Simulation summary

At the PBE level, Pb6S3SeTe2 in C2/m (remark: doubtful) shows a hole mass (harmonic mean over directions) of 0.140 m_e.
According to PBEsol, ScCsRb2F6 in I4/m (-1.2% (110) biaxial strain) (remark: doubtful) has a hole mass (harmonic mean over directions) of 3.506 m_e.